DD-r2SCANH with spin-orbit coupling predicts that tetragonal Na2ZnSiS4 (I-4) has an energy by which the lowest direct gap exceeds the band gap with the DD-r2SCANH functional of 0.00 eV.

DD-r2SCANH with spin-orbit coupling predicts that orthorhombic calcium plumbate (Pbam) has an energy by which the lowest direct gap exceeds the band gap with the DD-r2SCANH functional of 0.28 eV.

DD-r2SCANH with spin-orbit coupling gives trigonal CsRb2LuNb2O8 (P-3m1) an energy by which the lowest direct gap exceeds the band gap with the DD-r2SCANH functional of 0.07 eV.

DD-r2SCANH with spin-orbit coupling gives tetragonal ordered ZnTe0.125Se0.25S0.625 (I-4) an energy by which the lowest direct gap exceeds the band gap with the DD-r2SCANH functional of 0.00 eV.